First-principles data

| Compound | Symmetry | Method | Remark | Net moment [μB/atom] |
|---|---|---|---|---|
| CeAsS | Pnma | r2SCAN | the magnetic order is undecided | 0.00 |
| Ag7V18O48 | P1 | r2SCAN+U | the magnetic order is undecided | 0.01 |
| LaAuSb2 | P4/nmm | r2SCAN+rVV10 | - | 0.00 |
| Ca15PbBi32O64 | C2/m | r2SCAN+rVV10 | - | 0.00 |
| Sr6YSc(BO3)6 | R-3 | r2SCAN | - | 0.00 |
| Sm2GaGe | P21/m | r2SCAN | 4f moments left out; the magnetic order is undecided | 0.18 |
| CaAuAs | P63/mmc | r2SCAN | - | 0.00 |
| LiSc2Os | Fm-3m | r2SCAN+rVV10 | - | 0.00 |
| ZrFe3Co3Ga6 | P-1 | r2SCAN | the magnetic order is undecided | 0.00 |
| Li12ZnFe3(HPO4)4(PO4)4 | P-1 | r2SCAN+U | the magnetic order is undecided | 0.07 |
| PbYO | P4/nmm | r2SCAN | - | 0.00 |
| Zn16IrSi15O48 | P1 | r2SCAN | the magnetic order is undecided | 0.01 |
| CaNdIn | P63/mmc | r2SCAN | 4f moments left out | 0.00 |
| Sc16AlGe15O56 | R-3m | r2SCAN | - | 0.00 |
| Sn3GeTe4 | Pm-3m | r2SCAN+rVV10 | - | 0.00 |
| Mn7As10O18Br8 | P-1 | r2SCAN+U+rVV10 | the magnetic order is undecided | 0.12 |
| Re2Fe7 | C2/m | r2SCAN | - | 1.84 |
| CsZP | R-3c | r2SCAN | - | 0.00 |
| NbMo2Re | Immm | r2SCAN | - | 0.00 |
| TlPdSe | C2/m | r2SCAN | - | 0.00 |
| Zr4Ir2N | Fd-3m | r2SCAN | - | 0.00 |
| Pr3RuSi3 | C2/m | r2SCAN | 4f moments left out | 0.00 |
| alpha-Hg2MoO4 | C2/c | r2SCAN+D4 | - | 0.00 |
| Zr36CrGe17N18 | P-6m2 | r2SCAN | the magnetic order is undecided | 0.06 |